Computed values

## alpha-Al2O3, Ga substitutional on Al, charge +1, spin 1/2, about C1 symmetry, nucleus: Al with 6 O at 1.83 to 2.03 Å, 2.03 Å from the atom with the most spin
HSE06 results
remark: the isotropic part lacks core polarization
²⁷Al Fermi contact coupling A_iso: -7.91 MHz
²⁷Al anisotropic hyperfine constant b (A∥ = a + 2b): 0.72 MHz

## wurtzite AlN in P63mc, Cl on N's site, charge -1, spin 1/2, about Cs symmetry, nucleus: Al with 4 N at 1.92 to 2.03 Å, 2.69 Å from the atom with the most spin
r2SCAN on HSE06 geometries results
remark: the isotropic part lacks core polarization
²⁷Al Fermi contact coupling A_iso: -32.1 MHz
²⁷Al anisotropic hyperfine constant b (A∥ = a + 2b): -3.05 MHz